| compound | symmetry | case | method | result |
|---|---|---|---|---|
| Ba3ScO | Pm-3m | - | DFT (r2SCAN) | mass density 4.484 g/cc; ⟨dNN⟩ 3.029 Å; lattice parameter a 5.595 Å; avg. NN distance at the Sc site (12 neighbors) 3.956 Å |
| PbMgS2 | P3m1 | at 2 GPa | optB86b-vdW | calculated VBM–CBM gap 1.0 eV |
| Ag3NbSe3Te | R3m | - | DFT (PBEsol) | C13 19.26 GPa; C33 32.46 GPa; C44 16.36 GPa; median photon energy of the optical transitions 3.927 eV; polycrystalline Poisson's ratio ν (Hill average) 0.290; longitudinal wave velocity of the polycrystalline aggregate 2.734 km s⁻¹ |
| TiNb2MoS8 | Imm2 | at 0.5 GPa | rev-vdW-DF2 | calculated VBM–CBM gap 0.0 eV |